First-principles data

At the PBEsol level, TaAsS (space group P21/c) shows a near-Fermi-level density of states (DOS, window half-width ≈ 0.4 eV) of 0.553 states/eV per atom, a shear modulus (VRH average) of 33.68 GPa, a polycrystalline Young's modulus (Hill) of 89.55 GPa, a Voigt-Reuss-Hill Poisson ratio ν_VRH of 0.329, a longitudinal sound speed in the polycrystalline material of 3.846 km/s and a transverse acoustic velocity vT in polycrystalline form of 1.940 km/s.

According to vdW-DF2, RhPt2Cd (space group C2/m) has a near-Fermi-level density of states (DOS, window half-width ≈ 0.4 eV) of 1.034 states/eV per atom.

At the MS-B86bl level, Ti2SiC (space group P4/mmm) shows a near-Fermi-level density of states (DOS, window half-width ≈ 0.4 eV) of 0.221 states/eV per atom.

At the rVV10 level, ordered MoIn0.5Ga0.5O4 (space group No. 44) shows a near-Fermi-level density of states (DOS, window half-width ≈ 0.4 eV) of 0.341 states/eV per atom, a spin polarization ratio near the Fermi energy of 46.69 % and a largest local magnetic moment (spin contribution) of 1.163 μ_B.

At the WC level, AlGa2N2As (space group No. 156) shows a near-Fermi-level density of states (DOS, window half-width ≈ 0.4 eV) of 0.142 states/eV per atom.

According to r²SCAN+D3(BJ), Cu2VTe2S2 (space group Cmm2) has a near-Fermi-level density of states (DOS, window half-width ≈ 0.4 eV) of 0.478 states/eV per atom, a highest Γ-point phonon frequency of the simulation cell of 489.7 1/cm and an enthalpy of mixing ΔH_mix from the P-42m end members Cu2VS4 and Cu2VTe4 of -24.63 meV per atom.

At the LDA level, ordered Fe5Si0.5Ge0.5 (space group No. 12) shows a near-Fermi-level density of states (DOS, window half-width ≈ 0.4 eV) of 1.009 states/eV per atom, a spin polarization ratio near the Fermi energy of 9.11 % and a largest local magnetic moment (spin contribution) of 2.297 μ_B.

At the MS0 level, Ni2PtCoN (space group No. 123) (remark: not the ground state) shows a near-Fermi-level density of states (DOS, window half-width ≈ 0.4 eV) of 0.622 states/eV per atom, a spin polarization ratio near the Fermi energy of -19.52 % and a largest local magnetic moment (spin contribution) of 1.919 μ_B.

According to r²SCAN+rVV10, InNi (space group No. 194) has a near-Fermi-level density of states (DOS, window half-width ≈ 0.4 eV) of 0.539 states/eV per atom.

At the PBEsol level, Cd6Ni3RhCo2 (space group No. 71) shows a near-Fermi-level density of states (DOS, window half-width ≈ 0.4 eV) of 1.035 states/eV per atom and a largest local magnetic moment (spin contribution) of 0.169 μ_B.

At the HSE06 level, C15 TaCo2 (space group Fd-3m) shows a near-Fermi-level density of states (DOS, window half-width ≈ 0.4 eV) of 0.595 states/eV per atom, a spin polarization ratio near the Fermi energy of -21.68 % and a largest local magnetic moment (spin contribution) of 2.256 μ_B.

At the PBEsol+SOC level, Mn3AuN (space group P-4m2) shows a near-Fermi-level density of states (DOS, window half-width ≈ 0.4 eV) of 0.905 states/eV per atom, a largest local magnetic moment (spin contribution) of 2.917 μ_B and a maximum absolute site-resolved orbital moment m_orb of 0.028 μ_B.

According to r2SCAN, Zn3PdNi2Sc6 (space group No. 65) has a near-Fermi-level density of states (DOS, window half-width ≈ 0.4 eV) of 0.641 states/eV per atom, a shear modulus (VRH average) of 48.05 GPa, a polycrystalline Young's modulus (Hill) of 123.7 GPa, a highest Γ-point phonon frequency of the simulation cell of 258.3 1/cm, an enthalpy of mixing ΔH_mix from the P4/mmm end members Sc2PdZn and Sc2NiZn of 7.488 meV per atom and a Voigt-Reuss-Hill Poisson ratio ν_VRH of 0.287.

According to BLYP, Sn4Ge7Si (space group No. 156) has a near-Fermi-level density of states (DOS, window half-width ≈ 0.4 eV) of 0.181 states/eV per atom.

At the TPSS level, indium monobismuthide (InBi) (space group No. 216) shows a near-Fermi-level density of states (DOS, window half-width ≈ 0.4 eV) of 0.139 states/eV per atom.

At the r²SCAN+rVV10 level, Fe6TiTa3Sc2 (space group No. 107) shows a near-Fermi-level density of states (DOS, window half-width ≈ 0.4 eV) of 0.489 states/eV per atom, a spin polarization ratio near the Fermi energy of 48.13 %, a largest local magnetic moment (spin contribution) of 1.166 μ_B and an enthalpy of mixing ΔH_mix from the P4/mmm end members ScTi2Fe3 and ScTa2Fe3 of -7.787 meV per atom.

According to PBEsol, Ga6Ru2Ca3Li (space group No. 160) has a near-Fermi-level density of states (DOS, window half-width ≈ 0.4 eV) of 0.571 states/eV per atom, a shear modulus (VRH average) of 48.31 GPa, a polycrystalline Young's modulus (Hill) of 121.7 GPa, a highest Γ-point phonon frequency of the simulation cell of 331.8 1/cm, an enthalpy of mixing ΔH_mix from the R-3m end members Ca2RuGa3 and Li2RuGa3 of 7.099 meV per atom and a Voigt-Reuss-Hill Poisson ratio ν_VRH of 0.259.

At the vdW-DF-cx level, AgIrY2C (space group No. 123) shows a near-Fermi-level density of states (DOS, window half-width ≈ 0.4 eV) of 0.370 states/eV per atom.

According to LDA, Al4CuCoTi4 (space group No. 38) has a near-Fermi-level density of states (DOS, window half-width ≈ 0.4 eV) of 0.773 states/eV per atom.

At the MGGAC level, Zn3Rh6NbHf2 (space group No. 71) (-2.25% uniaxial strain along [010]) shows a near-Fermi-level density of states (DOS, window half-width ≈ 0.4 eV) of 0.426 states/eV per atom.

According to rev-vdW-DF2, Ca10CuAg (space group I4/mmm) has a near-Fermi-level density of states (DOS, window half-width ≈ 0.4 eV) of 1.090 states/eV per atom.

In experiments on CoNi (Fm-3m), the ordered moment is 1.8 μB (for Co, neutron diffraction). At the r2SCAN level, CoNi (space group No. 70) shows a near-Fermi-level density of states (DOS, window half-width ≈ 0.4 eV) of 0.829 states/eV per atom, a spin polarization ratio near the Fermi energy of -68.09 %, a highest Γ-point phonon frequency of the simulation cell of 293.0 1/cm and a largest local magnetic moment (spin contribution) of 1.967 μ_B.

According to HSE06, Cu2Pt3Ni3Co4 (space group No. 139) has a near-Fermi-level density of states (DOS, window half-width ≈ 0.4 eV) of 0.371 states/eV per atom, a spin polarization ratio near the Fermi energy of -49.61 %, a largest local magnetic moment (spin contribution) of 2.341 μ_B and an enthalpy of mixing ΔH_mix from the P4/mmm end members Co2Pt3Cu and Co2Ni3Cu of -56.06 meV per atom.

According to rev-vdW-DF2, Ni4Ru2PtIrSi4 (space group No. 107) has a near-Fermi-level density of states (DOS, window half-width ≈ 0.4 eV) of 0.856 states/eV per atom, a spin polarization ratio near the Fermi energy of -3.25 % and a largest local magnetic moment (spin contribution) of 0.254 μ_B.

According to LDA (VWN), Nb5TaS6 (space group No. 162) (+1% biaxial strain in the (0001) plane) has a near-Fermi-level density of states (DOS, window half-width ≈ 0.4 eV) of 0.627 states/eV per atom.

At the AM05 level, ZnPtIrTa (space group No. 119) shows a near-Fermi-level density of states (DOS, window half-width ≈ 0.4 eV) of 0.352 states/eV per atom.

At the LDA (VWN) level, PdCoNb4Ti6 (space group No. 139) shows a near-Fermi-level density of states (DOS, window half-width ≈ 0.4 eV) of 1.256 states/eV per atom.

According to r²SCAN+rVV10, Ir3Mg (space group No. 44) has a near-Fermi-level density of states (DOS, window half-width ≈ 0.4 eV) of 0.519 states/eV per atom.

According to PBEsol, ordered Ga1.5Al0.5Se0.5TeS1.5 (space group No. 8) has a near-Fermi-level density of states (DOS, window half-width ≈ 0.4 eV) of 0.081 states/eV per atom and an enthalpy of mixing ΔH_mix from the Cm end members Ga3AlSeTe5 and Ga3AlSeS5 of 39.57 meV per atom.

According to r²SCAN+rVV10, MnFe3Au2C2 (space group Pm) has a near-Fermi-level density of states (DOS, window half-width ≈ 0.4 eV) of 0.551 states/eV per atom, a spin polarization ratio near the Fermi energy of -57.72 % and a largest local magnetic moment (spin contribution) of 2.764 μ_B.

At the PBEsol level, GaTi3C2 MAX phase shows a near-Fermi-level density of states (DOS, window half-width ≈ 0.4 eV) of 0.298 states/eV per atom, a shear modulus (VRH average) of 135.2 GPa, a polycrystalline Young's modulus (Hill) of 322.0 GPa, a second-order elastic constant C11 of 380.2 GPa, a second-order elastic constant C12 of 87.52 GPa and a second-order elastic constant C13 of 79.86 GPa.

According to HSE06, Pt8NiAu (space group P4/m) has a near-Fermi-level density of states (DOS, window half-width ≈ 0.4 eV) of 0.521 states/eV per atom, a spin polarization ratio near the Fermi energy of -26.85 % and a largest local magnetic moment (spin contribution) of 1.479 μ_B.